First-principles data

| Compound | Symmetry | Theory | Remark | Net magnetic moment [μB/atom] |
|---|---|---|---|---|
| ordered AlTe0.5Se0.5 | P-6m2 | r2SCAN+rVV10 | - | 0.00 |
| Hf5Pb3 | P63/mcm | r2SCAN | - | 0.00 |
| Heusler GdPd2In | - | r2SCAN | - | 0.00 |
| Sr16V7WO32 | P-1 | r2SCAN+U | the magnetic order is undecided | 0.16 |
| L12 Cu3Ag | Pm-3m | r2SCAN | - | 0.00 |
| Ba2Al7Si | P4mm | r2SCAN | - | 0.00 |
| Ba2CaPt4Bi4 | Immm | r2SCAN | - | 0.00 |
| IrCu2 | C2/m | r2SCAN | - | 0.00 |
| UMn6Ge6 | Immm | r2SCAN | the magnetic order is undecided | 0.90 |
| Zr2Co2In | P4/mbm | r2SCAN | - | 0.00 |
| Sc2Fe3Ir | P63/mmc | r2SCAN | - | 1.06 |
| Lu15ScO16Se8 | Cm | r2SCANh | - | 0.00 |